Calculated properties

Within r²SCAN+rVV10, Al substituting for Fe in Fe2Si3 (P-3m1) (1 in 18) is found to have a ΔE_sub of 0.72 eV.